Calculations on MgAg (space group C2/m) with PBE (remark: doubtful: the cell and its end members may not have kept one structure) yield a mixing energy relative to Mg and Ag in the P63/mmc structure of -207.9 meV atom⁻¹.